| crystal | space group | theory | result |
|---|---|---|---|
| ordered CaSn0.5Ge0.5N2 | Pmn2_1 | r²SCAN shifted to the HSE06 gap | refractive index at long wavelengths 2.27; electronic permittivity 5.15; refractive index at 589 nm 2.42; birefringence at long wavelengths 0.130; birefringence at 589 nm 0.199; onset of direct absorption at 1 per μm 2.40 eV |
| ScEu2SbO6 | Fm-3m | r²SCAN shifted to the HSE06 gap | refractive index at long wavelengths 2.00; electronic permittivity 4.01; refractive index at 589 nm 2.06; Abbe number 20; onset of direct absorption at 1 per μm 3.31 eV; theoretical onset above band gap 0.34 eV |
| Mg6SiO8 | Fm-3m | r²SCAN shifted to the HSE06 gap | refractive index at long wavelengths 1.66; electronic permittivity 2.76; refractive index at 589 nm 1.67; Abbe number 75; onset of direct absorption at 1 per μm 6.86 eV; theoretical onset above band gap 0.02 eV |
| TiFeRhAl | F-43m | r²SCAN shifted to the HSE06 gap | refractive index at long wavelengths 4.91; electronic permittivity 24.1; refractive index at 589 nm 6.19; onset of direct absorption at 1 per μm 1.30 eV; theoretical onset above band gap 0.01 eV; onset of direct absorption at 10 per μm 1.42 eV |
| Sr3PtSb2 | Pnma | r²SCAN shifted to the HSE06 gap with spin–orbit coupling | refractive index at long wavelengths 3.62; electronic permittivity 13.1; refractive index at 589 nm 3.91; birefringence at long wavelengths 0.543; birefringence at 589 nm 0.188; onset of direct absorption at 1 per μm 0.56 eV |
| Li6NiCoC2O14P2 | Pm | r²SCAN+U shifted to the HSE06 gap | refractive index at long wavelengths 1.64; electronic permittivity 2.69; refractive index at 589 nm 1.66; birefringence at long wavelengths 0.092; birefringence at 589 nm 0.096; Abbe number 60 |
| KRaBiTeO6 | P4/nmm | r²SCAN shifted to the HSE06 gap with spin–orbit coupling | refractive index at long wavelengths 2.14; electronic permittivity 4.58; refractive index at 589 nm 2.24; birefringence at long wavelengths 0.016; birefringence at 589 nm 0.021; onset of direct absorption at 1 per μm 3.55 eV |
| Mn2HfWO8 | Cmmm | r²SCAN+U shifted to the HSE06 gap | refractive index at long wavelengths 2.25; electronic permittivity 5.06; refractive index at 589 nm 2.34; birefringence at long wavelengths 0.306; birefringence at 589 nm 0.334; onset of direct absorption at 1 per μm 2.98 eV |